DFT results

Compound	Symmetry	Case	Theory	Remark	Result
Ta$_{3}$Si	Pm$\bar{3}$n	in the Mo$_{3}$Si lattice	BLYP	-	density of states within about 0.2 eV of the Fermi energy 1.060 states/eV per atom
RuAsP	Pmn2$_{1}$	-	DFT (PBE)	without LO-TO splitting	highest optical phonon frequency at Γ 438 cm^-1
Zr10Al3Sb3	P-62m	-	SevenNet-0 (machine-learned potential)	-	atomic volume 22.0 A^3/atom
PbSrZr$_{2}$O$_{6}$	P4/mmm	external pressure of 12 GPa	DFT (PBE)	-	atomic volume 13.6 A^3/atom
SrCaPI	Pmm2	external pressure of 3 GPa	MACE-MPA-0 (machine-learned potential)	-	atomic volume 39.0 A^3/atom
BaTiO$_{2}$	R3m	in the BaHfO$_{2}$ lattice	DFT (PBE)	-	nearest-neighbor distance averaged over all atoms 2.117 angstrom; avg. NN distance at the Ti site (4 neighbors) 2.068 angstrom
PbCdO$_{2}$	P4/nmm	-	rev-vdW-DF2	-	conduction-band effective mass 0.51 m0
HfWN$_{2}$	P$\bar{6}$m2	-	DFT-LDA	-	heat of formation -1.31 eV per atom
Ge$_{2}$Si$_{3}$	C2/m	biaxially strained by +1.2% in the (001) plane	GFN1-xTB (tight binding)	-	calculated E$_{g}$^dir 0.446 eV
lanthanum lutetium oxide	P3m1	uniaxial [11$\bar{2}$0] strain of +0.75%	PET-OMat-S (machine-learned potential)	-	minimum optical phonon frequency ω$_{min}$ at the Γ point (imaginary modes negative) 92.56 cm^-1
Bi$_{2}$OSeTe	R3m	-	DFT (PBE)	-	calculated E$_{g}$^dir 1.139 eV
Li$_{2}$GdIn	Fm$\bar{3}$m	-	PET-OMat-S (machine-learned potential)	-	heat of formation -0.32 eV per atom
Mg$_{2}$Co$_{3}$Ni$_{3}$C$_{2}$	P$\bar{4}$m2	biaxially strained by -1.5% in the (001) plane	MACE-MPA-0 (machine-learned potential)	-	ΔE vs. the undeformed cell 5.091 meV/atom; half-trace of the in-plane stress tensor (compression negative) -5.121 GPa
AlBN$_{2}$	Amm2	-	r2SCAN meta-GGA	-	calculated E$_{g}$ 3.12 eV
Nb4V2C3N3	P3m1	-	DFT (PBE)	-	density of states within about 0.4 eV of the Fermi energy 0.509 states/eV per atom
SnWO$_{5}$	Pmc2$_{1}$	uniaxial [001] strain of +2%	MACE-MPA-0 (machine-learned potential)	-	atomic volume 17.6 A^3/atom